Calculations on a Ta_{Zr} center in C4Mo2SiZr in P3m1 (substitution level 1/4) with DFT-r2SCAN yield a D(E) averaged from about 0.4 eV below to about 0.4 eV above EF of 0.317 states/eV per atom.

With HSE12s, we obtain for a neutral Mo_{i} center in In3MoZr4 in P4/mmm (32-atom supercell) a D(E) averaged from about 0.4 eV below to about 0.4 eV above EF of 0.463 states/eV per atom.

With DFT-r2SCAN, we obtain for Cu3GaSc2 in R-3m a D(E) averaged from about 0.4 eV below to about 0.4 eV above EF of 0.672 states/eV per atom.

Calculations on Cd substituting for Cu (6-fold site) in BaCu4P2 in R-3m (1 in 16) with DFT-HSE06 yield a D(E) averaged from about 0.4 eV below to about 0.4 eV above EF of 0.144 states/eV per atom.

Calculations on a Pt_{Cu} center (site 2 of 2) in CuSr in P63/mmc (substitution level 1/16) with DFT-PBEsol yield a D(E) averaged from about 0.4 eV below to about 0.4 eV above EF of 0.580 states/eV per atom.

With DFT-HSE06, we obtain for Au substituting for Si in NiSi in Pmmn (1 in 16) a D(E) averaged from about 0.4 eV below to about 0.4 eV above EF of 0.149 states/eV per atom.

Calculations on an Ag_{Cu} center in Al4Cu2Ir in Cmmm (25% Ag doping) with DFT (LDA) yield a D(E) averaged from about 0.4 eV below to about 0.4 eV above EF of 0.233 states/eV per atom.

Calculations on a neutral Sc_{Zn} center (next to 3 Ca, 1 Mg, 4 Sc and 6 Zn) in CaMgSc2Zn4 in R-3m (32-atom supercell) with DFT-PBEsol yield a D(E) averaged from about 0.4 eV below to about 0.4 eV above EF of 0.654 states/eV per atom.